Relaxed structures from a DFT study of N on O's site next to N on O's site in ZrO2 (P21/c)

They can include metastable forms and reference structures, such as a clean host or a free molecule. Learned potentials proposed many of the starting structures, and made any amorphous part.

A periodic cell (N2O94Zr48, charge +4), relaxed in HSE06:
144
Lattice="-4.2653 -10.3944 -5.2491 4.2653 -10.3944 5.2491 -11.1837 5.1972 5.2491" pbc="T T T"
Zr -3.362 -10.157 -3.721
O -4.939 -9.061 -2.777
O -4.462 -11.739 -2.518
O -4.474 -6.536 -2.52
O -2.619 -9.492 -1.863
O -2.588 -4.176 -1.864
O -2.627 -14.77 -1.784
O -7.765 -9.516 -1.833
Zr -6.097 -5.48 -1.556
Zr -6.033 -10.595 -1.535
Zr -3.795 -13.218 -1.071
Zr -8.976 -8.017 -1.084
Zr -3.802 -7.996 -1.097
O -2.054 -17.475 -0.903
O -7.218 -12.074 -0.808
O -2.09 -12.122 -0.807
O -12.42 -6.911 -0.783
O -7.258 -6.931 -0.796
O -2.099 -6.87 -0.763
O -0.172 -19.535 -0.174
O -5.377 -14.336 -0.1
O -0.215 -14.321 -0.121
O -10.546 -9.128 -0.1
O -5.349 -9.128 -0.126
O -0.234 -9.148 -0.118
O -5.423 -3.983 -0.141
O -10.547 -3.926 -0.109
O -0.259 -3.95 -0.077
O -4.887 -11.649 0.11
O -10.08 -6.462 0.118
O -4.92 -6.471 0.105
O -3.029 -3.416 0.666
O -3.071 -13.862 0.821
O -8.192 -8.7 0.786
O -2.999 -8.688 0.786
O -13.351 -3.46 0.806
O -8.212 -3.494 0.782
Zr -1.327 -17.98 1.092
Zr -1.366 -12.798 1.076
Zr -6.45 -12.738 1.093
Zr -11.632 -7.587 1.104
Zr -6.489 -7.58 1.098
Zr -1.33 -7.562 1.097
Zr -11.627 -2.371 1.122
Zr -6.535 -2.376 1.108
Zr -1.306 -2.484 1.233
Zr 0.87 -10.267 1.377
Zr 0.906 -15.365 1.513
Zr -9.383 -10.172 1.526
Zr -4.222 -10.163 1.516
Zr -9.403 -4.982 1.529
Zr -4.254 -4.984 1.504
Zr 0.921 -5.017 1.547
Zr -4.278 -15.357 1.561
Zr -4.289 0.212 1.592
O -2.546 -16.49 1.777
O -7.682 -11.295 1.849
O -2.476 -11.238 1.814
O -12.875 -6.095 1.809
O -2.538 -6.063 1.816
O -7.699 -0.891 1.84
O -2.535 -0.914 1.786
O -7.704 -6.113 1.854
O -0.721 -14.303 2.495
O -5.839 -14.233 2.527
O -10.974 -9.082 2.517
O -5.789 -9.045 2.51
O -10.975 -3.865 2.514
O -5.808 -3.848 2.471
O -5.848 1.33 2.537
O -0.347 -9.094 2.595
O -0.661 -3.865 2.551
O -0.18 -11.78 2.721
O -10.5 -11.737 2.727
O -5.326 -11.703 2.738
O -10.534 -6.541 2.727
O -5.34 -6.503 2.722
O -5.369 -1.315 2.736
O -5.364 -16.929 2.753
O -0.263 -6.508 2.764
O -10.525 -1.334 2.76
O -3.467 -4.241 3.344
O -8.695 -14.738 3.419
O -3.51 -14.716 3.416
O -8.609 -9.466 3.406
O -3.438 -9.462 3.405
O -8.641 -4.283 3.411
O -8.652 0.852 3.438
Zr -6.936 -15.807 3.747
Zr -12.065 -10.619 3.707
Zr -6.901 -10.589 3.708
Zr -1.8 -10.624 3.726
Zr -12.106 -5.418 3.68
Zr -6.927 -5.39 3.706
Zr -1.832 -5.386 3.731
Zr -12.095 -0.203 3.726
Zr -6.93 -0.222 3.741
Zr 0.252 -13.331 4.105
Zr -9.832 -8.021 4.133
Zr -4.684 -7.993 4.138
Zr -9.85 -2.819 4.149
Zr -4.674 -2.775 4.116
Zr -4.709 -13.211 4.15
Zr -9.762 -13.138 4.156
Zr -9.803 2.301 4.178
N 1.551 -10.111 4.287
Zr 0.353 -7.842 4.267
O -2.971 -12.11 4.435
O -8.105 -12.067 4.477
O -2.985 -6.884 4.469
O -8.141 -1.724 4.468
N 1.575 -11.175 4.556
O -8.189 -6.8 4.554
O -6.279 -9.091 5.137
O -6.216 -3.908 5.084
O -1.12 -9.144 5.157
O -10.97 -11.645 5.349
O -10.964 -6.469 5.327
O -5.799 -6.445 5.329
O -5.792 -1.253 5.35
O -11.171 3.867 5.252
O -0.664 -11.691 5.358
O -5.792 -11.639 5.37
O -0.663 -6.465 5.374
O -10.939 -1.287 5.389
O -9.073 -8.667 6.032
O -3.874 -3.471 5.988
O -3.952 -8.679 6.052
O 1.18 -8.645 6.089
O -9.053 -3.577 6.11
O -9.109 1.705 6.071
Zr -7.356 -7.602 6.311
Zr -7.359 -2.363 6.303
Zr -2.252 -7.604 6.377
Zr -5.002 -4.957 6.655
Zr -5.142 -10.182 6.778
O -8.589 -11.272 7.103
O -3.363 -6.054 7.06
O -8.558 -0.892 7.062
O -8.574 -6.069 7.372
O -6.629 -3.859 7.67
O -6.712 -9.055 7.774
O -6.058 -6.584 7.912
Zr -7.308 -5.358 8.799

A periodic cell (N2O94Zr48, charge +3, net moment 1 μB), relaxed in HSE06:
144
Lattice="-4.2653 -10.3944 -5.2491 4.2653 -10.3944 5.2491 -11.1837 5.1972 5.2491" pbc="T T T"
Zr -3.357 -10.158 -3.717
O -4.937 -9.059 -2.764
O -4.461 -11.736 -2.505
O -4.471 -6.531 -2.512
O -2.613 -9.492 -1.853
O -2.581 -4.16 -1.858
O -2.629 -14.765 -1.784
O -7.767 -9.527 -1.834
Zr -6.041 -10.599 -1.53
Zr -6.082 -5.46 -1.548
Zr -3.799 -13.218 -1.07
Zr -8.966 -8.024 -1.094
Zr -3.801 -7.997 -1.094
O -2.054 -17.471 -0.894
O -7.225 -12.088 -0.805
O -2.092 -12.119 -0.806
O -12.41 -6.909 -0.786
O -7.248 -6.932 -0.806
O -2.1 -6.868 -0.769
O -0.168 -19.528 -0.14
O -5.377 -14.348 -0.102
O -0.224 -14.321 -0.119
O -10.54 -9.13 -0.107
O -5.353 -9.128 -0.124
O -0.232 -9.145 -0.128
O -5.403 -3.962 -0.134
O -10.546 -3.927 -0.111
O -0.258 -3.928 -0.091
O -4.9 -11.655 0.115
O -10.073 -6.462 0.115
O -4.919 -6.461 0.111
O -3.02 -3.409 0.684
O -3.074 -13.863 0.821
O -8.193 -8.697 0.784
O -3.009 -8.684 0.79
O -13.343 -3.464 0.81
O -8.213 -3.496 0.783
Zr -1.33 -17.98 1.097
Zr -6.465 -12.752 1.096
Zr -1.368 -12.794 1.08
Zr -11.629 -7.587 1.099
Zr -6.489 -7.575 1.097
Zr -1.325 -7.566 1.102
Zr -11.63 -2.367 1.121
Zr -6.533 -2.373 1.111
Zr -1.292 -2.455 1.219
Zr 0.866 -10.265 1.389
Zr 0.901 -15.355 1.52
Zr -9.387 -10.176 1.523
Zr -4.233 -10.164 1.518
Zr -9.403 -4.981 1.526
Zr -4.244 -4.973 1.51
Zr 0.92 -5.01 1.546
Zr -4.27 -15.37 1.552
Zr -4.271 0.204 1.554
O -2.531 -16.475 1.781
O -7.686 -11.298 1.844
O -2.502 -11.247 1.813
O -12.862 -6.092 1.812
O -7.695 -6.1 1.841
O -2.531 -6.063 1.816
O -7.704 -0.895 1.845
O -2.523 -0.908 1.79
O -0.71 -14.286 2.507
O -5.834 -14.243 2.52
O -10.976 -9.082 2.514
O -5.8 -9.045 2.507
O -10.971 -3.862 2.511
O -5.809 -3.851 2.483
O -0.661 -3.857 2.541
O -5.836 1.325 2.526
O -0.417 -9.081 2.554
O -5.364 -16.93 2.745
O -0.213 -11.771 2.701
O -10.503 -11.74 2.732
O -5.34 -11.71 2.74
O -10.527 -6.543 2.725
O -5.34 -6.505 2.727
O -5.364 -1.322 2.74
O -0.248 -6.521 2.766
O -10.527 -1.331 2.762
O -8.671 -14.714 3.418
O -3.509 -14.719 3.417
O -8.618 -9.48 3.402
O -3.453 -9.467 3.406
O -8.645 -4.292 3.422
O -3.467 -4.253 3.356
O -8.647 0.862 3.435
Zr -6.934 -15.807 3.739
Zr -12.071 -10.625 3.715
Zr -6.907 -10.594 3.713
Zr -1.802 -10.622 3.725
Zr -12.099 -5.419 3.682
Zr -6.927 -5.397 3.709
Zr -1.817 -5.404 3.731
Zr -12.098 -0.196 3.726
Zr -6.927 -0.224 3.736
Zr 0.284 -13.277 4.125
Zr -4.708 -13.214 4.149
Zr -9.832 -8.028 4.129
Zr -4.69 -7.997 4.143
Zr -4.68 -2.789 4.129
Zr -9.777 -13.153 4.16
N 1.485 -10.147 4.177
Zr -9.848 -2.814 4.151
Zr -9.806 2.322 4.167
Zr 0.372 -7.916 4.253
O -2.987 -12.107 4.435
N 1.708 -11.26 4.423
O -8.114 -12.067 4.479
O -2.987 -6.884 4.47
O -8.166 -6.841 4.506
O -8.139 -1.724 4.472
O -6.273 -9.103 5.131
O -6.237 -3.915 5.107
O -1.147 -9.136 5.154
O -10.96 -6.466 5.325
O -5.802 -6.448 5.344
O -11.088 3.885 5.302
O -0.701 -11.681 5.367
O -10.97 -11.642 5.357
O -5.796 -11.645 5.373
O -0.646 -6.487 5.366
O -10.944 -1.273 5.387
O -5.797 -1.259 5.356
O -9.078 -8.673 6.025
O -3.895 -3.485 6.003
O -3.951 -8.681 6.051
O 1.175 -8.635 6.101
O -9.083 -3.542 6.124
O -9.104 1.706 6.067
Zr -7.368 -7.584 6.321
Zr -7.366 -2.372 6.323
Zr -2.246 -7.602 6.373
Zr -5.047 -4.964 6.701
Zr -5.144 -10.176 6.777
O -8.592 -11.267 7.106
O -3.389 -6.068 7.07
O -8.558 -0.885 7.066
O -8.563 -6.064 7.239
O -6.671 -3.866 7.718
O -6.707 -9.052 7.765
O -6.124 -6.565 7.949
Zr -7.441 -5.364 8.877

A periodic cell (N2O94Zr48, charge +2, net moment 2 μB), relaxed in HSE06:
144
Lattice="-4.2653 -10.3944 -5.2491 4.2653 -10.3944 5.2491 -11.1837 5.1972 5.2491" pbc="T T T"
Zr -3.379 -10.174 -3.737
O -4.968 -9.081 -2.745
O -4.651 -11.755 -2.534
O -4.481 -6.533 -2.498
O -7.727 -9.586 -1.956
O -2.569 -14.697 -1.833
O -2.639 -9.508 -1.849
O -2.556 -4.174 -1.841
Zr -6.073 -5.434 -1.532
Zr -5.996 -10.533 -1.433
Zr -3.789 -13.233 -1.073
Zr -8.951 -8.037 -1.113
Zr -3.79 -7.991 -1.097
O -7.207 -12.088 -0.892
O -2.095 -17.277 -0.775
O -2.127 -12.081 -0.776
O -12.402 -6.891 -0.788
O -7.251 -6.932 -0.805
O -2.111 -6.872 -0.778
O -0.21 -19.51 -0.114
O -5.373 -14.32 -0.123
O -0.221 -14.315 -0.112
O -10.525 -9.138 -0.125
O -5.365 -9.122 -0.103
O -0.233 -9.129 -0.119
O -10.547 -3.94 -0.116
O -5.366 -3.937 -0.123
O -0.224 -3.945 -0.123
O -4.908 -11.641 0.132
O -10.062 -6.487 0.114
O -4.935 -6.463 0.129
O -8.162 -8.749 0.719
O -3.045 -13.896 0.784
O -3.04 -8.69 0.784
O -13.345 -3.509 0.795
O -8.208 -3.525 0.77
O -3.004 -3.486 0.778
N -2.507 -0.833 0.864
Zr -1.358 -17.962 1.099
Zr -6.481 -12.772 1.086
Zr -1.341 -12.772 1.102
Zr -11.645 -7.585 1.103
Zr -6.503 -7.569 1.109
Zr -1.332 -7.588 1.104
Zr -1.186 -2.602 1.13
Zr -11.638 -2.378 1.107
Zr -6.538 -2.389 1.106
Zr -4.26 -15.376 1.529
Zr 0.902 -15.356 1.528
Zr -9.396 -10.18 1.517
Zr -4.239 -10.167 1.549
Zr 0.901 -10.184 1.545
Zr -9.415 -4.988 1.522
Zr -4.241 -4.991 1.54
Zr 0.972 -5.047 1.537
Zr -4.399 0.283 1.46
O -2.546 -16.483 1.838
O -7.69 -11.299 1.819
O -2.547 -11.295 1.844
O -12.896 -6.13 1.845
O -2.537 -6.1 1.844
O -7.703 -0.905 1.847
O -7.723 -6.134 1.855
O -0.679 -14.269 2.515
O -5.828 -14.249 2.497
O -10.967 -9.068 2.501
O -0.658 -9.085 2.506
O -5.821 -9.046 2.505
O -10.984 -3.872 2.508
O -5.81 -3.854 2.498
O -0.607 -3.937 2.536
O -5.853 1.359 2.508
O -5.364 -16.923 2.744
O -10.492 -11.737 2.741
O -5.369 -11.72 2.743
O -0.206 -6.551 2.743
O -10.542 -6.53 2.743
O -5.367 -6.512 2.747
O -10.522 -1.339 2.743
O -5.347 -1.31 2.724
O -0.224 -11.747 2.772
O -8.637 -14.679 3.401
O -3.5 -14.704 3.411
O -8.615 -9.455 3.372
O -3.498 -9.487 3.418
O 1.721 -9.416 3.363
O -8.626 -4.276 3.374
O -3.469 -4.29 3.395
O -8.635 0.89 3.411
Zr -6.927 -15.805 3.728
Zr -12.05 -10.616 3.741
Zr -6.932 -10.604 3.714
Zr -1.818 -10.625 3.72
Zr -12.097 -5.416 3.725
Zr -6.939 -5.406 3.725
Zr -1.785 -5.437 3.735
Zr -12.079 -0.23 3.707
Zr -6.944 -0.231 3.734
Zr -4.712 -13.215 4.143
Zr 0.475 -8.004 4.144
Zr -9.845 -2.839 4.147
Zr -4.675 -2.802 4.125
Zr -9.808 2.386 4.125
Zr -9.812 -13.19 4.159
Zr 0.367 -13.244 4.161
Zr -9.838 -8.011 4.151
Zr -4.712 -8.006 4.155
O -8.142 -12.068 4.482
O -3.023 -12.107 4.453
O -3.01 -6.884 4.468
O -8.179 -6.83 4.525
O -8.15 -1.696 4.478
N 1.853 -11.59 4.919
O -6.272 -9.126 5.127
O -1.15 -9.114 5.121
O -6.245 -3.929 5.119
O -11.002 3.886 5.317
O -5.81 -11.662 5.372
O -0.758 -11.652 5.37
O -10.95 -11.646 5.379
O -10.969 -6.461 5.38
O -5.817 -6.46 5.367
O -0.671 -6.453 5.364
O -10.946 -1.276 5.368
O -5.8 -1.274 5.355
O -9.056 -8.734 5.999
O -3.944 -8.686 6.041
O 1.16 -8.642 6.042
O -9.038 -3.576 5.999
O -3.916 -3.476 6.005
O -9.091 1.688 6.028
Zr -2.252 -7.547 6.342
Zr -7.357 -2.399 6.325
Zr -7.38 -7.581 6.355
Zr -5.138 -10.175 6.767
Zr -5.108 -4.968 6.75
O -8.6 -11.3 7.118
O -3.424 -6.073 7.082
O -8.557 -0.942 7.105
O -8.659 -6.237 7.271
O -6.701 -3.874 7.747
O -6.695 -9.056 7.757
O -6.224 -6.512 7.971
Zr -7.733 -5.328 8.925

A periodic cell (N2O94Zr48, charge +4), relaxed in DD-r2SCAN (20.6% exact exchange):
144
Lattice="-4.2734 -10.3983 -5.2344 4.2734 -10.3983 5.2344 -11.1317 5.1992 5.2344" pbc="T T T"
Zr -3.372 -10.171 -3.71
O -4.946 -9.066 -2.76
O -4.454 -11.749 -2.516
O -4.466 -6.543 -2.518
O -2.65 -14.807 -1.755
O -7.771 -9.549 -1.805
O -2.64 -9.527 -1.834
O -2.601 -4.196 -1.842
Zr -6.088 -5.481 -1.55
Zr -6.024 -10.599 -1.527
Zr -3.793 -13.223 -1.068
Zr -8.959 -8.02 -1.08
Zr -3.799 -7.999 -1.094
O -2.037 -17.513 -0.922
O -2.072 -12.159 -0.827
O -7.184 -12.113 -0.827
O -7.224 -6.966 -0.816
O -12.369 -6.949 -0.805
O -2.082 -6.901 -0.781
O -0.185 -19.549 -0.163
O -5.374 -14.349 -0.092
O -0.227 -14.334 -0.114
O -0.244 -9.156 -0.11
O -10.527 -9.14 -0.094
O -5.345 -9.137 -0.118
O -5.417 -3.989 -0.133
O -0.272 -3.956 -0.073
O -10.529 -3.935 -0.102
O -4.868 -11.655 0.104
O -10.048 -6.468 0.113
O -4.902 -6.474 0.1
O -3.033 -3.406 0.681
O -3.083 -13.843 0.843
O -8.189 -8.681 0.806
O -3.011 -8.669 0.808
O -8.208 -3.475 0.8
O -13.334 -3.44 0.826
Zr -1.319 -17.997 1.089
Zr -6.429 -12.754 1.092
Zr -1.36 -12.812 1.074
Zr -11.598 -7.601 1.102
Zr -6.468 -7.594 1.095
Zr -1.322 -7.577 1.097
Zr -11.593 -2.384 1.119
Zr -6.515 -2.387 1.107
Zr -1.3 -2.49 1.232
Zr 0.868 -10.281 1.377
Zr 0.905 -15.379 1.508
Zr -9.356 -10.186 1.522
Zr -4.209 -10.178 1.511
Zr -9.376 -4.994 1.524
Zr -4.238 -4.997 1.502
Zr 0.918 -5.028 1.543
Zr -4.264 -15.374 1.556
Zr -4.275 0.203 1.588
O -2.517 -16.477 1.751
O -7.636 -11.275 1.821
O -2.442 -11.218 1.786
O -12.814 -6.074 1.781
O -7.66 -6.096 1.827
O -2.506 -6.046 1.792
O -7.656 -0.87 1.813
O -2.511 -0.9 1.769
O -0.72 -14.309 2.496
O -5.824 -14.242 2.528
O -10.945 -9.087 2.517
O -5.773 -9.052 2.508
O -10.946 -3.869 2.514
O -5.791 -3.852 2.47
O -5.83 1.327 2.535
O -0.355 -9.105 2.592
O -0.66 -3.869 2.552
O -5.336 -16.943 2.74
O -0.163 -11.789 2.712
O -10.457 -11.747 2.716
O -5.296 -11.716 2.725
O -10.49 -6.55 2.715
O -5.31 -6.514 2.71
O -10.481 -1.342 2.746
O -5.342 -1.324 2.726
O -0.245 -6.521 2.751
O -8.689 -14.785 3.439
O -3.509 -14.753 3.428
O -8.592 -9.499 3.418
O -3.44 -9.5 3.42
O -8.624 -4.312 3.42
O -3.468 -4.278 3.364
O -8.64 0.818 3.454
Zr -6.906 -15.812 3.738
Zr -12.021 -10.624 3.699
Zr -6.869 -10.593 3.698
Zr -1.782 -10.627 3.716
Zr -12.059 -5.42 3.672
Zr -6.895 -5.391 3.695
Zr -1.812 -5.391 3.725
Zr -12.047 -0.204 3.716
Zr -6.9 -0.222 3.733
Zr 0.262 -13.334 4.098
Zr -4.683 -13.216 4.139
Zr -9.725 -13.143 4.144
Zr -9.794 -8.024 4.122
Zr -4.66 -7.997 4.128
Zr -9.811 -2.821 4.137
Zr -4.649 -2.775 4.108
Zr 0.371 -7.85 4.25
Zr -9.764 2.302 4.165
N 1.548 -10.113 4.277
O -8.047 -12.108 4.438
O -2.927 -12.149 4.399
O -2.942 -6.922 4.435
O -8.087 -1.753 4.436
N 1.589 -11.173 4.544
O -8.139 -6.824 4.526
O -1.102 -9.154 5.147
O -6.251 -9.103 5.128
O -6.19 -3.917 5.076
O -11.109 3.864 5.236
O -10.914 -11.653 5.328
O -0.64 -11.697 5.342
O -5.752 -11.647 5.35
O -10.91 -6.474 5.308
O -5.759 -6.45 5.31
O -5.752 -1.257 5.331
O -0.636 -6.469 5.355
O -10.883 -1.289 5.369
O -9.045 -8.653 6.033
O -3.867 -3.446 6.002
O -3.94 -8.66 6.061
O 1.186 -8.636 6.09
O -9.018 -3.569 6.112
O -9.086 1.73 6.079
Zr -7.315 -7.613 6.298
Zr -7.316 -2.373 6.288
Zr -2.223 -7.616 6.361
Zr -4.966 -4.969 6.635
Zr -5.107 -10.196 6.759
O -3.307 -6.031 7.015
O -8.494 -0.872 7.022
O -8.524 -11.258 7.062
O -8.519 -6.072 7.351
O -6.586 -3.859 7.654
O -6.673 -9.06 7.758
O -6.011 -6.593 7.885
Zr -7.253 -5.36 8.78

A periodic cell (N2O94Zr48, charge +3, net moment 1 μB), relaxed in DD-r2SCAN (20.6% exact exchange):
144
Lattice="-4.2734 -10.3983 -5.2344 4.2734 -10.3983 5.2344 -11.1317 5.1992 5.2344" pbc="T T T"
Zr -3.365 -10.17 -3.706
O -4.943 -9.061 -2.749
O -4.452 -11.743 -2.504
O -4.462 -6.535 -2.51
O -2.65 -14.799 -1.756
O -7.77 -9.555 -1.809
O -2.633 -9.523 -1.825
O -2.593 -4.177 -1.838
Zr -6.031 -10.6 -1.523
Zr -6.073 -5.46 -1.543
Zr -3.796 -13.219 -1.067
Zr -8.949 -8.024 -1.092
Zr -3.798 -7.997 -1.091
O -2.036 -17.504 -0.913
O -2.074 -12.152 -0.826
O -7.191 -12.12 -0.821
O -7.214 -6.962 -0.826
O -12.36 -6.942 -0.806
O -2.083 -6.894 -0.786
O -0.178 -19.54 -0.132
O -5.372 -14.357 -0.096
O -0.235 -14.331 -0.113
O -0.242 -9.151 -0.12
O -10.52 -9.138 -0.101
O -5.348 -9.134 -0.117
O -5.399 -3.966 -0.127
O -10.527 -3.933 -0.104
O -0.269 -3.932 -0.087
O -4.88 -11.659 0.109
O -10.04 -6.465 0.109
O -4.9 -6.462 0.106
O -3.024 -3.399 0.699
O -3.084 -13.843 0.842
O -8.187 -8.677 0.803
O -3.019 -8.663 0.811
O -8.208 -3.475 0.801
O -13.324 -3.442 0.829
Zr -1.322 -17.995 1.094
Zr -6.442 -12.765 1.094
Zr -1.361 -12.806 1.078
Zr -11.594 -7.598 1.097
Zr -6.467 -7.586 1.094
Zr -1.317 -7.578 1.101
Zr -11.594 -2.376 1.118
Zr -6.512 -2.381 1.109
Zr -1.287 -2.459 1.216
Zr 0.865 -10.276 1.39
Zr -4.256 -15.384 1.546
Zr 0.9 -15.368 1.515
Zr -9.358 -10.187 1.519
Zr -4.218 -10.175 1.513
Zr -9.375 -4.991 1.521
Zr -4.229 -4.984 1.507
Zr 0.918 -5.017 1.541
Zr -4.256 0.197 1.549
O -2.503 -16.461 1.754
O -7.64 -11.278 1.817
O -2.468 -11.225 1.785
O -12.801 -6.07 1.785
O -7.652 -6.08 1.815
O -2.501 -6.045 1.793
O -7.661 -0.872 1.819
O -2.5 -0.894 1.775
O -0.708 -14.291 2.506
O -5.817 -14.248 2.52
O -10.946 -9.085 2.513
O -5.783 -9.049 2.506
O -10.941 -3.864 2.51
O -5.792 -3.853 2.481
O -0.659 -3.859 2.54
O -5.818 1.324 2.524
O -0.421 -9.091 2.554
O -5.333 -16.942 2.732
O -0.197 -11.78 2.692
O -10.458 -11.747 2.72
O -5.308 -11.719 2.726
O -10.482 -6.549 2.713
O -5.31 -6.513 2.715
O -10.481 -1.336 2.748
O -5.336 -1.327 2.729
O -0.23 -6.53 2.752
O -8.659 -14.753 3.434
O -3.506 -14.753 3.428
O -8.6 -9.51 3.413
O -3.453 -9.501 3.419
O -8.627 -4.318 3.432
O -3.465 -4.284 3.371
O -8.633 0.832 3.449
Zr -6.901 -15.81 3.73
Zr -12.026 -10.626 3.706
Zr -6.874 -10.595 3.702
Zr -1.782 -10.622 3.715
Zr -12.052 -5.417 3.674
Zr -6.894 -5.395 3.699
Zr -1.796 -5.405 3.723
Zr -12.049 -0.194 3.716
Zr -6.895 -0.221 3.727
Zr 0.293 -13.28 4.118
Zr -9.738 -13.156 4.148
Zr -4.682 -13.216 4.136
Zr -9.793 -8.028 4.118
Zr -4.665 -7.997 4.132
Zr -9.808 -2.813 4.14
Zr -4.655 -2.786 4.119
N 1.485 -10.164 4.173
Zr 0.39 -7.92 4.236
Zr -9.766 2.326 4.155
O -8.057 -12.102 4.443
O -2.944 -12.141 4.399
N 1.72 -11.272 4.418
O -2.945 -6.916 4.437
O -8.085 -1.751 4.44
O -8.113 -6.865 4.476
O -6.244 -9.112 5.122
O -1.13 -9.142 5.144
O -6.209 -3.921 5.098
O -10.914 -11.648 5.336
O -10.904 -6.468 5.305
O -5.761 -6.45 5.325
O -0.619 -6.488 5.346
O -5.756 -1.26 5.337
O -11.029 3.885 5.283
O -0.679 -11.684 5.351
O -5.754 -11.649 5.352
O -10.887 -1.272 5.366
O -9.047 -8.657 6.024
O -3.883 -3.459 6.013
O -3.938 -8.66 6.059
O 1.183 -8.626 6.098
O -9.048 -3.528 6.126
O -9.079 1.732 6.073
Zr -7.324 -7.594 6.305
Zr -7.322 -2.38 6.307
Zr -2.216 -7.612 6.356
Zr -5.008 -4.972 6.681
Zr -5.107 -10.187 6.758
O -3.333 -6.044 7.027
O -8.493 -0.862 7.026
O -8.526 -11.251 7.066
O -8.507 -6.06 7.213
O -6.667 -9.054 7.748
O -6.627 -3.864 7.7
O -6.074 -6.569 7.922
Zr -7.386 -5.363 8.855

A periodic cell (N2O94Zr48, charge +2, net moment 2 μB), relaxed in DD-r2SCAN (20.6% exact exchange):
144
Lattice="-4.2734 -10.3983 -5.2344 4.2734 -10.3983 5.2344 -11.1317 5.1992 5.2344" pbc="T T T"
Zr -3.383 -10.185 -3.728
O -4.971 -9.084 -2.735
O -4.629 -11.758 -2.533
O -4.468 -6.537 -2.496
O -7.722 -9.603 -1.937
O -2.583 -14.725 -1.809
O -2.655 -9.535 -1.824
O -2.562 -4.184 -1.821
Zr -6.059 -5.431 -1.528
Zr -5.984 -10.536 -1.433
Zr -3.782 -13.233 -1.07
Zr -8.93 -8.034 -1.112
Zr -3.784 -7.991 -1.095
O -7.173 -12.114 -0.911
O -2.076 -17.304 -0.789
O -2.104 -12.11 -0.793
O -7.213 -6.958 -0.825
O -12.35 -6.918 -0.809
O -2.092 -6.895 -0.794
O -0.215 -19.52 -0.11
O -5.364 -14.329 -0.117
O -0.228 -14.323 -0.106
O -10.502 -9.144 -0.119
O -5.356 -9.13 -0.099
O -0.239 -9.135 -0.113
O -10.524 -3.945 -0.111
O -5.356 -3.939 -0.116
O -0.23 -3.949 -0.118
O -4.885 -11.646 0.123
O -10.024 -6.489 0.107
O -4.912 -6.464 0.122
O -8.149 -8.733 0.732
O -3.049 -13.878 0.802
O -3.044 -8.67 0.801
O -13.318 -3.489 0.811
O -8.199 -3.503 0.786
O -3.003 -3.469 0.795
N -2.485 -0.823 0.872
Zr -1.348 -17.974 1.095
Zr -6.455 -12.783 1.082
Zr -1.331 -12.782 1.1
Zr -11.604 -7.594 1.099
Zr -6.477 -7.578 1.104
Zr -1.322 -7.595 1.102
Zr -1.179 -2.603 1.133
Zr -11.599 -2.384 1.104
Zr -6.514 -2.396 1.103
Zr -4.241 -15.389 1.524
Zr 0.905 -15.367 1.523
Zr -9.363 -10.189 1.511
Zr -4.221 -10.177 1.542
Zr 0.903 -10.193 1.541
Zr 0.974 -5.053 1.532
Zr -9.383 -4.996 1.516
Zr -4.222 -4.999 1.535
Zr -4.381 0.277 1.458
O -2.513 -16.467 1.814
O -7.643 -11.283 1.794
O -2.514 -11.275 1.817
O -12.833 -6.109 1.82
O -7.676 -6.115 1.828
O -2.504 -6.079 1.819
O -7.655 -0.88 1.819
O -5.807 -14.253 2.495
O -0.671 -14.272 2.516
O -10.932 -9.069 2.499
O -0.653 -9.087 2.506
O -5.801 -9.048 2.501
O -10.949 -3.872 2.506
O -5.789 -3.855 2.494
O -0.602 -3.935 2.537
O -5.833 1.36 2.507
O -5.329 -16.933 2.73
O -10.443 -11.743 2.728
O -5.335 -11.728 2.728
O -0.186 -6.555 2.729
O -10.492 -6.534 2.73
O -5.333 -6.518 2.733
O -10.472 -1.341 2.729
O -5.315 -1.314 2.712
O -0.205 -11.752 2.761
O -8.613 -14.708 3.409
O -3.493 -14.735 3.422
O -8.589 -9.477 3.376
O -3.493 -9.517 3.429
O 1.72 -9.431 3.363
O -8.601 -4.299 3.378
O -3.462 -4.317 3.406
O -8.615 0.865 3.422
Zr -6.891 -15.806 3.716
Zr -11.999 -10.616 3.73
Zr -6.895 -10.603 3.702
Zr -1.797 -10.624 3.71
Zr -12.046 -5.414 3.715
Zr -6.902 -5.404 3.712
Zr -1.763 -5.435 3.726
Zr -12.026 -0.226 3.697
Zr -6.908 -0.227 3.724
Zr -9.769 -13.191 4.146
Zr -4.683 -13.216 4.13
Zr -9.795 -8.01 4.139
Zr -4.682 -8.005 4.142
Zr 0.489 -8.003 4.132
Zr -9.801 -2.837 4.133
Zr -4.645 -2.799 4.111
Zr -9.764 2.39 4.112
Zr 0.382 -13.241 4.154
O -2.977 -12.139 4.417
O -2.964 -6.914 4.434
O -8.091 -1.72 4.444
O -8.085 -12.093 4.45
O -8.124 -6.849 4.496
N 1.87 -11.589 4.912
O -6.239 -9.133 5.116
O -1.132 -9.121 5.113
O -6.211 -3.934 5.108
O -5.764 -11.665 5.35
O -5.772 -6.461 5.346
O -0.639 -6.455 5.343
O -10.885 -1.276 5.347
O -5.755 -1.274 5.334
O -10.943 3.886 5.297
O -0.73 -11.656 5.352
O -10.889 -11.649 5.359
O -10.908 -6.463 5.361
O -9.017 -8.723 5.994
O -3.926 -8.664 6.046
O 1.17 -8.632 6.039
O -8.998 -3.564 5.993
O -3.896 -3.455 6.006
O -9.058 1.711 6.031
Zr -7.332 -7.59 6.336
Zr -2.218 -7.556 6.325
Zr -7.309 -2.406 6.307
Zr -5.098 -10.185 6.747
Zr -5.066 -4.975 6.729
O -3.366 -6.05 7.039
O -8.533 -11.287 7.082
O -8.488 -0.922 7.065
O -8.6 -6.234 7.244
O -6.652 -9.058 7.74
O -6.655 -3.873 7.727
O -6.168 -6.516 7.943
Zr -7.676 -5.328 8.902
